DFT results

Within rev-vdW-DF2, the reaction HfI4(g) + 3/2 (CH3)3CNH2(g) → HfN(s) + CH3C(CH2)CH3(g) + 1/2 CH3C(CH3)NH(g) + 1/2 CH3I(g) + 7/2 HI(g) (remark: this method missed its lab check, putting depositions too far uphill) is found to have an electronic reaction energy of 3.40 eV, a reaction free energy with each gas at 1 bar (200 °C) of 0.82 eV, a reaction free energy with each gas at 1 bar (300 °C) of 0.41 eV and a reaction free energy with each gas at 1 bar (400 °C) of -0.01 eV.